DFT results

ordered Sr0.5Ca0.5Ni4Sn2 [I422] by N12-SX → density of states N(E) averaged over approximately EF ± 0.4 eV 0.411 states/eV per atom
Mo2WCo5Ni4 [Pmm2], at 4 GPa by DFT (PBEsol) → density of states N(E) averaged over approximately EF ± 0.4 eV 1.108 states/eV per atom
FeCuSi [Cmcm], at 16 GPa by DFT-LDA → density of states N(E) averaged over approximately EF ± 0.4 eV 0.583 states/eV per atom, largest atomic spin magnetic moment 0.993 μ_B
V6Ru7 [R-3m], +0.75% uniaxial strain along [0001] by DFT (r2SCAN) → density of states N(E) averaged over approximately EF ± 0.4 eV 1.037 states/eV per atom, elastic strain energy 0.514 meV per atom, σ (uniaxial, tension positive) 2.197 GPa
Ta6CrMo5 [Immm], +1.5% biaxial strain in the (010) plane by hybrid DFT (HSE06) → density of states N(E) averaged over approximately EF ± 0.4 eV 0.682 states/eV per atom, elastic strain energy 8.929 meV per atom, mean in-plane stress σ∥ (positive = tensile) 5.851 GPa
Pb2Si5C5Sn2 [R3m], on the lattice of Ge2Si5C5Sn2 by DFT (PBEsol) → density of states N(E) averaged over approximately EF ± 0.4 eV 0.280 states/eV per atom
HfPtCuIn [F-43m] by DFT (PBEsol) → density of states N(E) averaged over approximately EF ± 0.4 eV 0.361 states/eV per atom
HfCoSi [Pnma], +2% biaxial strain in the (010) plane by rSCAN → density of states N(E) averaged over approximately EF ± 0.4 eV 0.650 states/eV per atom